DFT results

| Compound | Case | Method | Remark | Result |
|---|---|---|---|---|
| the gas-phase protolysis RuCl4 + CH3OH → Ru(CH3O)Cl3 + HCl | - | PW6B95-D3(BJ)//ωB97X-D3(BJ) | the same calculation in ωB97M-V missed its lab check on activation energies; the saddle lies below the separated products; a ground state's spin is unsure | activation enthalpy ΔH‡ at 298 K for the singlet pathway from isolated reactants 20.7 kJ mol⁻¹ |
| organosilicate glass (SiCOH) with two methyl groups to three Si (modelled as Si27C18O45H54) | reaction Si-CH3 + HCl → Si-Cl + CH4 of one molecule with one Si-CH3 bond, at the bond with the lowest transition state found | r2SCAN+rVV10 | barely checked against measurements; the glass is a bond-switching model; probably about 0.2 eV too low, to judge by coupled cluster on molecules | energy barrier relative to the most stable pre-reaction complex at the bond 1.64 eV |
| 4H-SiC | C on the Si site next to C on the Si site, 4H polytype, charge +2, C1 symmetry | r2SCAN meta-GGA | the structure may be metastable in r2SCAN; the structure changed as it relaxed; further local modes may be missing | length of the defect's shortest C-C bond 1.495 Å; mean distance from C to 3 C neighbours (for the defect's C with the longer distance to its nearest C) 1.530 Å; net integrated spin magnetization 0 Bohr magnetons |
| gas-phase dissociation PdCp(OH) → PdCp + OH | - | PBE0-D3(BJ)//ωB97X-D3(BJ) | not checked against measurements; a ground state's spin is unsure; a structure keeps a stray imaginary mode | BDE at 0 K 2.70 eV |